reaction Al(C2H5)2(hfac)* → Al(C2H5)2* + hfac* on Al/Cu-terminated η2-CuAl(001) (axes b < c < a), hfac: hexafluoroacetylacetonate by rev-vdW-DF2 (remark: this method missed its lab check; a lower path, on which other bonds change too, may exist; only an estimate, as no saddle converged) -> activation barrier relative to the adsorbed reactant 1.72 eV, E_a,app (from the gas-phase reactant) -1.15 eV
the reaction IrF6* → IrF5* + F* on Si-terminated IrSi(011) (axes b < a < c) precovered with 3.8 N(CH3)2 per nm², 1.57 nm² cell by r2SCAN+rVV10//rev-vdW-DF2 (remark: the same calculation in rev-vdW-DF2 missed its lab check on clean surfaces' barriers; the layer rearranges into a higher form than its reference, and a lower one may exist) -> activation barrier relative to the adsorbed reactant 0.40 eV